Calculated properties

SOGGA gives tetragonal HfTaSi (space group P4/nmm, tetragonal) a DOS within ~0.2 eV of E_F of 0.407 states/eV per atom.